Relaxed structures from a DFT study of La on Hf's site in a stack of amorphous HfO2 and amorphous SiO2 between TiN(001) electrodes with 1.7 more O per nm²

They can include metastable forms and reference structures, such as a clean host or a free molecule. Learned potentials proposed many of the starting structures, and made any amorphous part.

A periodic cell (Hf34LaN65O122Si24Ti65), relaxed in r2SCAN:
311
Lattice="10.79 0 0 0 10.79 0 -0.2897 2.055 31.5144" pbc="T T T"
N 6.386 0.32 0.035
N 3.934 1.972 0.041
N 5.539 4.445 0.006
N 0.571 7.751 0
N 4.689 8.578 0.049
N 8.865 9.441 0.027
N 2.25 10.253 0.029
N 8.058 2.764 0.098
Ti 3.487 4.044 0.128
N 9.705 5.298 0.065
Ti 1.006 5.72 0.123
Ti 5.12 6.52 0.127
N 7.19 6.905 0.058
Ti 2.647 8.168 0.128
Ti 4.317 10.65 0.062
Ti 5.963 2.358 0.153
Ti 6.414 0.294 2.133
N 8.474 0.717 2.091
Ti 10.549 1.128 2.064
N 1.812 1.545 2.071
Ti 3.86 1.935 2.121
N 5.977 2.369 2.116
Ti 8.108 2.778 2.108
N 10.128 3.205 2.075
Ti 1.374 3.566 2.115
N 3.476 4.031 2.107
Ti 5.595 4.454 2.146
N 7.631 4.854 2.091
Ti 9.667 5.275 2.107
N 0.977 5.694 2.092
Ti 3.054 6.107 2.111
N 5.142 6.527 2.105
Ti 7.246 6.95 2.109
N 9.284 7.361 2.077
Ti 0.52 7.801 2.123
N 2.634 8.193 2.1
Ti 4.743 8.618 2.138
N 6.809 9.016 2.079
Ti 8.874 9.443 2.099
N 0.152 9.857 2.059
Ti 2.207 10.305 2.103
N 4.312 10.675 2.106
N 6.389 0.298 4.232
N 10.534 1.139 4.22
N 3.88 1.962 4.243
Ti 5.968 2.366 4.209
N 8.044 2.789 4.234
N 1.391 3.619 4.215
Ti 3.462 4.037 4.21
N 5.553 4.451 4.226
N 9.695 5.282 4.214
Ti 0.988 5.706 4.19
N 3.056 6.115 4.229
Ti 5.126 6.53 4.207
N 7.216 6.94 4.225
Ti 9.286 7.356 4.25
N 0.566 7.782 4.207
Ti 2.639 8.19 4.216
N 4.73 8.605 4.227
Ti 6.813 9.029 4.214
N 8.873 9.436 4.204
Ti 0.15 9.86 4.231
N 2.225 10.273 4.239
Ti 4.305 10.684 4.233
Ti 8.458 0.725 4.282
Ti 1.816 1.547 4.281
Ti 10.11 3.2 4.264
Ti 7.632 4.857 4.256
N 5.956 2.374 6.337
Ti 1.36 3.632 6.325
N 3.456 4.046 6.315
Ti 5.549 4.459 6.303
Ti 9.685 5.288 6.306
N 0.975 5.71 6.33
N 5.138 6.532 6.311
Ti 0.564 7.786 6.293
N 2.65 8.198 6.32
Ti 4.745 8.606 6.312
Ti 8.875 9.429 6.309
Ti 6.383 11.076 6.331
N 8.452 0.72 6.366
Ti 10.531 1.129 6.355
N 1.8 1.556 6.37
Ti 3.872 1.979 6.396
Ti 8.022 2.801 6.368
N 10.094 3.208 6.378
N 7.617 4.866 6.356
Ti 3.074 6.121 6.364
Ti 7.2 6.94 6.357
N 9.286 7.357 6.357
N 6.808 9.022 6.375
N 0.153 9.855 6.353
Ti 2.224 10.269 6.379
N 4.303 10.681 6.358
N 5.519 4.461 8.35
Ti 8.422 0.692 8.431
Ti 1.746 1.612 8.428
Ti 5.928 2.388 8.425
Ti 10.097 3.265 8.437
N 1.345 3.667 8.426
Ti 3.432 4.08 8.365
Ti 7.605 4.821 8.446
N 9.694 5.28 8.396
Ti 0.927 5.737 8.428
Ti 5.159 6.547 8.38
Ti 9.331 7.348 8.449
N 0.571 7.786 8.393
Ti 2.659 8.185 8.391
N 4.766 8.623 8.378
N 8.884 9.429 8.384
Ti 0.113 9.792 8.438
Ti 4.364 10.62 8.373
N 10.523 1.139 8.528
N 3.848 1.969 8.532
N 3.069 6.123 8.51
N 7.219 6.941 8.517
Ti 6.835 9.082 8.543
N 6.366 11.086 8.455
N 8.01 2.787 8.584
N 2.26 10.265 8.65
O 2.904 8.103 10.381
O 0.173 9.894 10.401
O 8.502 0.74 10.494
O 5.828 2.517 10.452
O 3.107 4.085 10.545
O 7.562 4.817 10.475
O 1.022 5.889 10.511
O 5.194 6.5 10.477
O 9.218 7.186 10.484
O 1.653 1.957 10.576
O 7.113 8.957 10.565
Hf 3.836 2.155 10.705
O 10.06 3.082 10.655
Hf 3.266 6.166 10.728
Hf 7.179 6.843 10.739
Hf 7.766 2.808 10.963
Hf 2.154 9.831 10.994
Hf 10.593 1.013 11.06
O 3.932 10.908 11.176
Hf 0.96 4.046 11.384
Hf 10.468 7.209 12.002
Hf 7.837 10.213 12.027
O 1.407 8.239 12.351
O 1.228 11.001 12.383
O 6.853 1.241 12.497
O 10.396 5.207 12.532
O 2.602 5.622 12.604
O 3.847 2.234 12.737
O 9.332 8.915 12.688
O 9.516 1.172 12.757
O 8.008 3.564 12.832
O 7.151 6.777 12.81
O 6.055 9.603 12.887
O 5.075 4.565 13.089
Hf 4.867 11.257 13.254
O 1.31 3.438 13.376
O 4.191 7.671 13.662
Hf 6.831 4.935 13.776
Hf 3.375 3.996 13.924
Hf 2.322 7.288 13.864
Hf 8.124 1.825 14.106
O 10.475 7.108 14.154
Hf 6.061 8.017 14.175
O 3.463 10.325 14.296
La 1.572 1.103 14.416
O 8.112 10.471 14.403
Hf 10.616 4.883 14.54
Hf 9.68 9.04 14.736
O 1.756 5.621 15.017
O 5.863 11.728 14.979
O 3.432 2.258 15.134
O 9.715 3.088 15.079
O 6.757 3.324 15.103
O 6.038 6.254 15.169
O 8.506 5.361 15.386
O 1.702 8.537 15.386
O 10.579 10.738 15.447
O 7.93 8.268 15.507
O 4.214 4.363 15.765
O 5.436 9.177 15.763
O 8.175 1.549 16.187
Hf 3.465 9.337 16.209
Hf 5.069 2.413 16.264
Hf 7.002 10.455 16.326
O 3.423 7.152 16.447
Hf 8.177 3.685 16.647
O -0.119 5.408 16.677
O 10.185 8.098 16.722
Hf 4.934 5.838 16.822
Hf 1.299 6.931 16.792
Hf 8.527 6.835 16.944
O 2.819 11.043 16.901
Hf 10.075 1.196 16.996
O 1.004 2.531 17.008
O 6.236 3.865 17.514
O 6.59 6.86 17.643
O 8.787 10.418 17.63
O 6.088 11.776 17.581
O 9.518 2.88 17.971
O 4.081 2.525 18.121
O 8.54 5.114 18.134
O 6.651 9.331 18.132
O 1.379 8.456 18.244
Hf 2.281 1.607 18.289
Hf 0.274 4.127 18.352
O 0.424 11.076 18.409
O 1.594 5.79 18.479
O 3.981 9.008 18.505
Hf 10.227 9.227 18.581
O 4.379 6.144 18.712
O 9.042 7.479 18.997
Hf 5.578 7.881 19.1
Hf 5.916 2.863 19.279
O 1.81 3.385 19.377
Hf 7.162 10.808 19.4
O 7.599 1.916 19.463
Hf 2.462 8.995 19.832
Hf 2.875 5.384 19.996
O 2.685 11.219 20.024
Hf 8.468 5.82 20.088
O 5.309 11.821 20.134
O 8.989 10.147 20.185
O 10.222 4.677 20.407
O 7.092 4.224 20.507
O 4.624 4.299 20.504
O 6.297 6.551 20.543
O 0.416 9.082 20.521
O 3.083 7.349 20.601
O 6.322 9.234 20.666
Si 3.96 11.557 20.971
Si 5.884 5.108 21.177
Si 10.042 9.85 21.383
O 1.731 5.085 21.608
O 4.152 10.098 21.7
Si 0.304 4.417 21.856
O 3.806 2.015 21.989
O 8.449 6.215 22.008
O -0.101 11.153 22.02
Si 5.713 9.687 22.085
O 0.399 2.838 22.231
O 9.309 8.945 22.489
O 6.524 11.02 22.547
O 5.723 5.085 22.776
Si 0.477 12.25 23.039
O 10.337 5.014 23.165
O 5.689 8.63 23.293
O 2.003 11.847 23.425
O 6.542 2.708 23.466
Si 8.944 5.78 23.47
Si 3.403 1.824 23.572
O 0.702 8.361 23.749
Si 9.875 8.492 23.942
Si 6.235 11.964 23.854
Si 6.392 4.239 24.001
O 3.237 9.138 24.108
O 4.646 11.782 24.21
O 7.859 4.859 24.259
O 9.207 7.1 24.374
O 10.482 12.1 24.448
O 3.216 3.15 24.472
Si 4.666 8.495 24.534
Si 1.819 8.839 24.823
O 4.383 6.943 24.877
O 9.599 9.655 25.023
O 7.14 11.453 25.052
O 5.431 4.231 25.314
O 1.293 10.184 25.531
Si -0.191 10.848 25.5
Si 3.897 3.889 25.761
O 2.038 7.649 25.905
O 5.194 9.141 25.924
O 3.009 5.192 26.123
Si 3.357 6.742 26.138
Si 7.177 11.582 26.671
O 7.872 2.218 26.967
O 10.275 11.35 26.968
O 3.831 3.094 27.158
O 7.893 10.225 27.176
O 5.637 11.71 27.18
O 4.092 7.314 27.479
Si 4.966 8.695 27.49
O 8.228 4.829 27.574
O 8.698 7.519 27.614
O 1.721 12.471 27.62
O 10.194 3.033 27.805
Si 8.593 3.284 27.957
Si 0.143 12.395 28.014
Si 7.947 8.903 28.126
O 6.364 8.494 28.229
O 4.19 9.873 28.319
Si 2.864 2.558 28.354
Si 8.555 6.136 28.512
Si 5.013 11.272 28.607
O 3.936 12.384 29.209
O 2.125 3.538 29.384
O 9.819 5.659 29.431
O 8.11 2.945 29.461
O 8.723 9.312 29.477
O -0.058 11.852 29.499
O 7.36 6.503 29.552
O 6.258 11.088 29.579
Ti 1.626 3.608 31.239
Ti 8.151 2.801 31.273
Ti 9.901 5.296 31.253
Ti 7.296 6.873 31.349
Ti 8.969 9.382 31.284
Ti -0.13 11.883 31.331
Ti 6.514 11.092 31.429
N 10.278 3.22 31.499
N 1.139 5.669 31.487
N 2.773 8.164 31.478

A periodic cell (Hf34LaN65O122Si24Ti65), relaxed in r2SCAN:
311
Lattice="10.79 0 0 0 10.79 0 -0.2897 2.055 31.5144" pbc="T T T"
N 6.383 0.307 0.033
N 3.931 1.957 0.038
N 5.535 4.431 0.002
N 0.566 7.737 -0.002
N 4.684 8.564 0.044
N 8.861 9.427 0.026
N 2.248 10.238 0.027
Ti 5.959 2.344 0.15
N 8.053 2.752 0.093
Ti 3.483 4.029 0.125
N 9.7 5.287 0.063
Ti 1.001 5.706 0.12
Ti 5.115 6.506 0.123
N 7.185 6.892 0.055
Ti 2.643 8.155 0.125
Ti 4.312 10.638 0.059
Ti 6.41 0.279 2.13
N 8.469 0.702 2.087
Ti 10.543 1.114 2.063
N 1.808 1.529 2.067
Ti 3.857 1.92 2.117
N 5.973 2.354 2.112
Ti 8.104 2.763 2.105
N 10.124 3.19 2.07
Ti 1.37 3.552 2.112
N 3.473 4.016 2.102
Ti 5.591 4.439 2.142
N 7.626 4.839 2.088
Ti 9.662 5.26 2.105
N 0.973 5.678 2.089
Ti 3.05 6.092 2.107
N 5.138 6.512 2.102
Ti 7.241 6.934 2.107
N 9.28 7.346 2.074
Ti 0.516 7.784 2.121
N 2.63 8.177 2.097
Ti 4.739 8.602 2.134
N 6.805 9 2.076
Ti 8.869 9.427 2.098
N 0.148 9.841 2.057
Ti 2.204 10.288 2.1
N 4.308 10.66 2.103
N 6.386 0.28 4.228
N 10.529 1.121 4.216
N 3.877 1.945 4.237
Ti 5.965 2.349 4.205
N 8.04 2.772 4.229
N 1.387 3.602 4.21
Ti 3.459 4.021 4.206
N 5.549 4.434 4.222
N 9.691 5.264 4.21
Ti 0.985 5.689 4.187
N 3.053 6.098 4.225
Ti 5.122 6.513 4.203
N 7.212 6.923 4.223
Ti 9.282 7.338 4.248
N 0.562 7.765 4.204
Ti 2.635 8.172 4.213
N 4.726 8.587 4.224
Ti 6.809 9.011 4.208
N 8.869 9.418 4.202
Ti 0.147 9.842 4.226
N 2.222 10.256 4.235
Ti 4.302 10.666 4.23
Ti 8.454 0.707 4.278
Ti 1.812 1.529 4.275
Ti 10.106 3.183 4.259
Ti 7.628 4.84 4.252
N 5.953 2.354 6.331
Ti 1.356 3.612 6.319
N 3.453 4.027 6.308
Ti 5.546 4.44 6.298
Ti 9.681 5.268 6.301
N 0.971 5.691 6.327
N 5.135 6.513 6.308
Ti 0.56 7.766 6.29
N 2.647 8.178 6.316
Ti 4.743 8.586 6.309
Ti 8.87 9.409 6.304
N 0.15 9.835 6.348
Ti 6.379 11.055 6.326
N 8.448 0.7 6.36
Ti 10.528 1.109 6.35
N 1.796 1.536 6.362
Ti 3.869 1.959 6.386
Ti 8.02 2.781 6.361
N 10.091 3.187 6.374
N 7.614 4.846 6.352
Ti 3.07 6.101 6.361
Ti 7.196 6.921 6.355
N 9.282 7.337 6.354
N 6.804 9.001 6.373
Ti 2.221 10.249 6.374
N 4.3 10.661 6.354
N 5.516 4.44 8.344
Ti 8.417 0.67 8.425
Ti 1.741 1.592 8.419
Ti 5.929 2.369 8.417
Ti 10.094 3.244 8.435
N 1.342 3.645 8.414
Ti 3.429 4.06 8.357
Ti 7.603 4.797 8.443
N 9.691 5.257 8.39
Ti 0.924 5.712 8.423
Ti 5.157 6.526 8.378
Ti 9.327 7.325 8.445
N 0.567 7.762 8.389
Ti 2.654 8.163 8.388
N 4.764 8.602 8.377
N 8.879 9.406 8.379
Ti 0.109 9.768 8.433
Ti 4.362 10.598 8.37
N 6.364 11.063 8.449
N 10.52 1.117 8.523
N 3.847 1.948 8.512
N 3.064 6.102 8.503
N 7.216 6.918 8.519
N 8.009 2.765 8.577
Ti 6.832 9.06 8.55
N 2.256 10.244 8.64
O 5.831 2.497 10.439
O 2.895 8.076 10.377
O 0.168 9.865 10.384
O 8.491 0.711 10.477
O 3.106 4.063 10.527
O 7.564 4.789 10.468
O 1.013 5.851 10.523
O 5.193 6.475 10.484
O 9.219 7.145 10.48
O 1.647 1.945 10.569
O 7.116 8.926 10.568
Hf 3.836 2.124 10.681
O 10.062 3.062 10.657
Hf 3.262 6.137 10.715
Hf 7.178 6.81 10.742
Hf 10.585 0.986 11.045
Hf 7.766 2.778 10.966
Hf 2.153 9.811 10.985
O 3.927 10.889 11.156
Hf 0.977 4.003 11.399
Hf 10.478 7.152 11.986
Hf 7.845 10.19 12.03
O 1.403 8.209 12.347
O 1.205 10.972 12.353
O 6.85 1.227 12.48
O 10.408 5.156 12.558
O 2.63 5.593 12.605
O 9.479 1.147 12.726
O 3.843 2.239 12.692
O 9.332 8.857 12.669
O 7.98 3.544 12.837
O 7.163 6.74 12.824
O 6.061 9.598 12.899
O 5.106 4.551 13.145
Hf 4.901 11.3 13.281
O 1.343 3.424 13.407
O 4.2 7.639 13.719
Hf 6.861 4.917 13.829
Hf 2.32 7.254 13.853
Hf 3.41 3.975 13.956
Hf 8.117 1.809 14.108
O 10.51 7.06 14.153
Hf 6.076 7.996 14.162
O 3.531 10.265 14.274
La 1.666 1.043 14.407
O 8.148 10.425 14.389
Hf -0.126 4.848 14.562
Hf 9.708 8.981 14.706
O 3.633 2.166 15.042
O 9.683 3.094 15.032
O 1.79 5.601 15.043
O 5.984 11.706 14.963
O 6.784 3.31 15.158
O 6.053 6.247 15.214
O 10.63 10.654 15.347
O 1.754 8.49 15.396
O 8.519 5.328 15.472
O 7.98 8.217 15.531
O 4.195 4.33 15.828
O 5.514 9.134 15.776
O 8.229 1.535 16.198
Hf 3.543 9.289 16.178
Hf 5.141 2.375 16.291
Hf 7.086 10.402 16.299
O 1.16 2.144 16.547
O 3.471 7.116 16.516
Hf 8.237 3.631 16.706
O -0.096 5.455 16.74
O 10.24 8.085 16.742
Hf 1.364 6.933 16.823
Hf 10.18 1.149 16.871
Hf 4.992 5.797 16.861
O 3.023 10.981 16.921
Hf 8.607 6.806 16.966
O 6.263 3.915 17.533
O 6.109 11.705 17.549
O 8.862 10.384 17.563
O 6.688 6.807 17.732
O 9.78 2.892 17.826
Hf 2.255 1.634 18.142
O 4.105 2.577 18.143
O 6.749 9.333 18.146
O 8.654 5.062 18.265
O 1.434 8.487 18.253
O 0.495 11.068 18.347
O 4.054 9.018 18.53
Hf 0.077 4.377 18.599
O 1.605 5.843 18.596
Hf 10.264 9.252 18.569
O 4.433 6.212 18.755
O 9.094 7.501 19.048
Hf 5.649 7.936 19.11
O 1.512 3.227 19.195
O 7.608 2.053 19.289
Hf 5.897 2.986 19.313
Hf 7.17 10.909 19.336
Hf 2.502 9.143 19.795
O 2.746 11.293 19.959
Hf 2.934 5.654 20.087
O 9.012 10.253 20.143
O 5.377 11.924 20.145
Hf 8.378 5.94 20.16
O 0.45 9.191 20.518
O 7.05 4.282 20.579
O 4.578 4.426 20.598
O 10.149 4.797 20.552
O 6.292 6.625 20.636
O 6.354 9.325 20.649
O 3.118 7.52 20.692
Si 3.992 11.647 20.932
Si 5.862 5.177 21.274
Si 10.049 9.946 21.357
O 1.721 5.108 21.587
O 4.182 10.196 21.676
O 3.817 2.091 21.964
Si 0.292 4.508 21.952
O -0.133 11.245 22.043
O 8.424 6.26 22.083
Si 5.736 9.769 22.068
O 0.36 2.932 22.302
O 9.312 9.01 22.442
O 6.554 11.092 22.546
O 5.736 5.146 22.87
Si 0.475 1.532 23.065
O 10.372 5.144 23.261
O 5.688 8.7 23.267
O 2.011 11.918 23.403
Si 3.417 1.885 23.547
O 6.576 2.765 23.515
Si 8.943 5.859 23.546
O 0.687 8.417 23.723
Si 9.861 8.578 23.91
Si 6.251 12.013 23.863
Si 6.419 4.285 24.078
O 3.231 9.181 24.076
O 4.654 11.834 24.185
O 7.883 4.915 24.338
O 9.173 7.213 24.399
O 3.246 3.207 24.457
Si 4.661 8.545 24.506
O 10.512 12.182 24.489
O 4.379 6.989 24.843
Si 1.813 8.881 24.793
O 9.593 9.75 24.978
O 7.136 11.465 25.058
O 5.449 4.261 25.379
O 1.298 10.223 25.512
Si -0.179 10.902 25.504
Si 3.9 3.922 25.775
O 2.03 7.68 25.863
O 5.185 9.181 25.902
O 3.012 5.23 26.109
Si 3.353 6.78 26.105
Si 7.185 11.592 26.676
O 7.891 2.225 26.959
O 10.278 11.354 26.983
O 3.807 3.115 27.159
O 7.895 10.229 27.173
O 5.647 11.738 27.186
O 4.081 7.349 27.448
Si 4.962 8.723 27.467
O 8.231 4.83 27.574
O 8.696 7.52 27.612
O 1.723 12.464 27.634
O 10.203 3.038 27.819
Si 8.601 3.288 27.962
Si 0.145 12.398 28.031
Si 7.943 8.904 28.121
O 6.358 8.498 28.203
O 4.19 9.897 28.303
Si 2.857 2.565 28.363
Si 8.552 6.139 28.513
Si 5.018 11.288 28.608
O 3.944 12.401 29.212
O 2.112 3.54 29.39
O 9.815 5.657 29.431
O 8.106 2.939 29.459
O 7.354 6.504 29.546
O 8.715 9.307 29.475
O -0.063 11.845 29.508
O 6.259 11.082 29.578
Ti 1.618 3.596 31.25
Ti 8.148 2.788 31.273
Ti 9.895 5.284 31.252
Ti 7.29 6.862 31.348
Ti 8.965 9.37 31.283
Ti -0.135 11.87 31.341
Ti 6.511 11.079 31.431
N 10.272 3.208 31.498
N 1.134 5.656 31.486
N 2.768 8.15 31.474

A periodic cell (Hf34LaN65O122Si24Ti65), relaxed in r2SCAN:
311
Lattice="10.79 0 0 0 10.79 0 -0.2897 2.055 31.5144" pbc="T T T"
N 6.408 0.322 0.023
N 3.955 1.975 0.031
N 4.708 8.579 0.038
N 8.881 9.439 0.021
N 2.269 10.251 0.017
Ti 5.982 2.365 0.136
N 8.075 2.768 0.083
Ti 3.506 4.046 0.116
N 9.724 5.301 0.055
Ti 1.025 5.723 0.115
Ti 5.138 6.522 0.117
N 7.21 6.909 0.05
Ti 2.666 8.168 0.118
Ti 4.335 10.65 0.054
Ti 10.569 1.131 2.047
Ti 6.434 0.294 2.12
N 8.495 0.718 2.077
N 1.833 1.546 2.055
Ti 3.878 1.939 2.11
N 5.998 2.37 2.098
Ti 8.133 2.782 2.097
N 10.149 3.206 2.064
Ti 1.393 3.57 2.103
N 3.497 4.034 2.094
Ti 5.615 4.458 2.13
N 7.651 4.856 2.079
Ti 9.687 5.28 2.099
N 0.998 5.694 2.087
Ti 3.074 6.109 2.098
N 5.162 6.528 2.096
Ti 7.265 6.949 2.102
N 9.305 7.361 2.071
Ti 0.54 7.795 2.115
N 2.654 8.192 2.092
Ti 4.767 8.614 2.127
N 6.829 9.016 2.07
Ti 8.894 9.441 2.094
N 0.171 9.856 2.056
Ti 2.227 10.3 2.096
N 4.333 10.675 2.083
N 6.41 0.297 4.21
N 10.555 1.137 4.207
N 3.903 1.962 4.217
Ti 5.995 2.37 4.197
N 8.067 2.79 4.214
N 1.412 3.621 4.206
Ti 3.483 4.043 4.197
N 5.574 4.454 4.21
Ti 7.653 4.859 4.243
N 9.717 5.282 4.206
Ti 1.012 5.707 4.184
N 3.078 6.115 4.22
Ti 5.146 6.529 4.193
N 7.238 6.939 4.22
Ti 9.309 7.355 4.245
N 0.586 7.779 4.202
Ti 2.658 8.183 4.211
N 4.75 8.604 4.214
Ti 6.837 9.025 4.209
N 8.895 9.432 4.201
Ti 0.169 9.853 4.222
N 2.247 10.269 4.224
Ti 4.327 10.683 4.196
Ti 8.482 0.723 4.267
Ti 1.832 1.547 4.264
Ti 10.132 3.202 4.256
N 8.472 0.714 6.341
N 1.825 1.554 6.333
Ti 3.893 1.975 6.346
N 5.982 2.376 6.301
Ti 8.052 2.805 6.338
Ti 1.388 3.632 6.318
N 3.481 4.045 6.303
Ti 5.572 4.47 6.286
N 7.641 4.867 6.345
Ti 9.708 5.293 6.299
N 0.999 5.707 6.329
N 5.16 6.534 6.309
Ti 7.224 6.938 6.349
Ti 0.583 7.781 6.298
N 2.672 8.194 6.307
Ti 4.767 8.605 6.298
Ti 8.891 9.414 6.306
N 4.327 10.679 6.337
Ti 6.4 11.068 6.296
Ti 10.556 1.121 6.357
N 10.121 3.209 6.356
Ti 3.096 6.119 6.359
N 9.306 7.354 6.363
N 6.83 9.015 6.367
N 0.178 9.846 6.354
Ti 2.259 10.267 6.351
N 5.544 4.464 8.334
Ti 8.413 0.682 8.386
Ti 1.79 1.602 8.372
N 3.882 2.004 8.44
Ti 5.98 2.398 8.366
Ti 10.114 3.289 8.401
Ti 3.454 4.109 8.352
Ti 7.619 4.828 8.437
N 9.717 5.279 8.393
Ti 0.967 5.74 8.436
Ti 5.171 6.539 8.392
N 0.593 7.774 8.411
Ti 2.691 8.144 8.365
N 4.784 8.616 8.373
N 8.91 9.419 8.401
Ti 0.142 9.754 8.418
Ti 4.429 10.619 8.431
N 6.401 11.083 8.409
N 10.535 1.123 8.508
N 1.371 3.649 8.451
N 3.092 6.121 8.533
N 7.235 6.934 8.534
Ti 9.351 7.329 8.478
Ti 6.852 9.06 8.535
N 2.264 10.25 8.512
N 8.043 2.791 8.553
O 5.908 2.497 10.358
O 2.884 8.105 10.425
O 4.191 10.861 10.427
O 8.484 0.73 10.47
O 7.568 4.816 10.471
O 5.198 6.489 10.479
O 9.235 7.13 10.517
O 0.339 9.939 10.508
O 1.72 1.697 10.554
Hf 3.934 2.095 10.614
O 10.082 3.11 10.592
O 3.145 4.053 10.551
O 1.086 5.866 10.555
O 7.086 8.931 10.595
Hf 10.503 1.035 10.756
Hf 3.272 6.173 10.832
Hf 7.18 6.823 10.793
Hf 2.361 9.946 10.793
Hf 7.768 2.832 10.98
Hf 1.026 3.981 11.334
Hf 10.434 7.087 12.099
Hf 7.777 10.186 12.058
O 7.172 1.333 12.492
O 4.368 2.171 12.542
O 2.657 10.821 12.51
O 1.326 8.028 12.566
O 9.95 1.095 12.71
O 10.624 5.087 12.66
O 2.78 5.554 12.735
O 9.313 8.897 12.665
O 8.19 3.626 12.871
O 7.182 6.741 12.874
O 1.737 3.174 13.026
O 5.29 4.531 12.996
O 5.987 9.669 12.974
O 4.242 7.632 13.489
Hf 4.565 11.136 13.465
Hf 3.62 3.763 13.702
Hf 6.924 4.837 13.914
Hf 2.417 7.212 13.993
Hf 8.427 1.856 14.053
La 1.356 1.099 14.17
O 10.011 6.962 14.205
Hf 6.009 7.948 14.168
O 8.135 10.451 14.34
Hf 10.426 4.926 14.703
Hf 9.595 8.947 14.709
O 3.356 10.124 14.682
O 3.526 1.925 14.753
O 10.065 2.93 14.822
O 1.494 5.674 15.115
O 5.759 11.548 15.063
O 6.829 3.19 15.168
O 5.972 6.183 15.214
O 10.57 10.604 15.36
O 1.596 8.438 15.48
O 8.434 5.126 15.636
O 7.878 8.259 15.606
O 4.112 4.127 15.722
O 5.389 9.006 15.862
O 8.298 1.491 16.113
Hf 6.99 10.357 16.214
Hf 4.738 2.055 16.366
O 3.389 7.04 16.357
Hf 3.434 9.306 16.417
O 1.255 1.949 16.537
Hf 4.875 5.676 16.804
Hf 1.243 6.943 16.847
O 10.126 8.102 16.82
Hf 10.211 1.126 16.859
O 10.502 5.565 16.87
Hf 7.902 3.371 16.981
Hf 8.531 6.726 17.01
O 3.438 11.243 17.089
O 6.13 11.713 17.507
O 6.021 3.955 17.58
O 9.803 2.938 17.665
O 6.594 6.75 17.714
O 8.805 10.463 17.657
O 6.7 9.354 18.133
Hf 2.155 1.618 18.276
O 3.969 2.661 18.325
O 1.445 8.552 18.254
O 8.529 4.99 18.388
O 0.486 11.035 18.39
Hf -0.068 4.41 18.637
O 1.499 5.833 18.632
O 4.005 9.014 18.621
Hf 10.188 9.241 18.594
O 4.317 6.231 18.695
O 7.538 2.241 18.986
O 8.999 7.483 19.089
Hf 5.629 7.915 19.08
O 1.357 3.207 19.206
Hf 7.196 10.959 19.225
Hf 5.733 3.065 19.367
Hf 2.44 9.129 19.888
O 2.74 11.265 20.038
Hf 2.862 5.67 20.087
O 5.42 11.938 20.127
Hf 8.302 5.933 20.228
O 8.991 10.318 20.179
O 0.382 9.148 20.536
O 4.506 4.481 20.646
O 10.067 4.791 20.613
O 6.405 9.336 20.61
O 6.964 4.271 20.667
O 6.219 6.63 20.652
O 3.041 7.501 20.757
Si 4.042 11.625 20.94
Si 5.795 5.202 21.342
Si 10.012 9.95 21.386
O 1.669 5.091 21.59
O 4.245 10.181 21.672
O 3.879 2.085 21.958
Si 0.244 4.499 21.98
Si 5.81 9.762 22.043
O 8.359 6.272 22.148
O -0.106 11.218 22.068
O 0.32 2.921 22.314
O 9.272 9.019 22.473
O 6.592 11.103 22.539
O 5.692 5.165 22.935
Si 0.488 1.528 23.076
O 10.342 5.141 23.293
O 5.731 8.701 23.252
O 2.037 11.939 23.375
Si 3.45 1.889 23.541
O 6.572 2.777 23.524
Si 8.922 5.866 23.593
O 0.684 8.429 23.702
Si 9.861 8.582 23.927
Si 6.271 12.014 23.861
O 3.245 9.169 24.032
Si 6.411 4.287 24.115
O 4.674 11.824 24.18
O 3.275 3.209 24.45
O 7.868 4.921 24.388
O 9.183 7.22 24.435
Si 4.683 8.55 24.478
O 10.543 12.183 24.506
O 4.401 6.995 24.826
Si 1.83 8.88 24.762
O 9.614 9.754 24.997
O 7.161 11.475 25.053
O 5.46 4.252 25.423
O 1.33 10.224 25.49
Si -0.149 10.899 25.516
Si 3.904 3.923 25.783
O 2.043 7.678 25.828
O 5.189 9.197 25.877
O 3.021 5.239 26.095
Si 3.37 6.788 26.084
Si 7.207 11.607 26.673
O 7.916 2.237 26.951
O 10.308 11.342 26.995
O 3.802 3.119 27.163
O 7.914 10.243 27.169
O 5.668 11.756 27.179
O 4.091 7.366 27.426
Si 4.976 8.738 27.444
O 8.26 4.842 27.567
O 8.72 7.533 27.601
O 1.741 12.454 27.645
O 10.227 3.041 27.807
Si 8.626 3.299 27.957
Si 0.163 12.4 28.037
Si 7.96 8.913 28.112
O 6.374 8.504 28.174
O 4.21 9.911 28.285
Si 2.867 2.565 28.373
Si 8.577 6.153 28.506
Si 5.039 11.299 28.6
O 3.966 12.409 29.211
O 2.124 3.547 29.391
O 9.841 5.673 29.422
O 8.132 2.951 29.452
O 7.378 6.522 29.537
O 8.729 9.317 29.468
O -0.056 11.856 29.513
O 6.28 11.088 29.568
Ti 9.92 5.304 31.245
Ti 8.169 2.803 31.27
Ti 1.635 3.609 31.255
Ti 7.316 6.877 31.341
Ti 8.984 9.385 31.276
Ti -0.11 11.878 31.345
Ti 6.538 11.093 31.422
N 10.297 3.224 31.495
N 1.157 5.673 31.479
N 5.269 6.501 31.506
N 2.791 8.165 31.463
N 0.299 9.808 31.509
